First-principles data

PBEsol on HSE06 geometries gives W_In–F_i in IGZO [P2/m, #10] (Ga and Zn ordered in rows, charge +1, spin 1/2, on the In site with 6 O at a mean 2.19 Å, about Cs symmetry, nucleus: W with 6 O at 1.74 to 2.08 Å, part of the defect and with the most spin) (remark: sensitive to the k-mesh) a local spin population from Voronoi analysis of 0.635 electrons.

DFT-HSE06 predicts that the complex formed by a Ga-on-Si substitution and a vanadium-on-Si substitution in 4H-silicon carbide (4H polytype, charge -1, spin 1/2, on the hexagonal site of Si and the quasi-cubic site of Si, about Cs symmetry, nucleus: V with 4 C at 1.92 to 1.98 Å, part of the defect and with the most spin) has a local spin population from Voronoi analysis of 1.021 electrons, a PAW-sphere s spin population of the atom of 0.009 electrons, a p-orbital spin population in the atom's PAW sphere of 0.001 electrons and an integrated d spin density inside the atomic PAW sphere of 0.995 electrons.